First-principles data

Within rVV10, Mo2Re2S3Te5 (space group P3m1) (at 0.5 GPa) is found to have a mean atomic volume of 22.9 Å3/atom.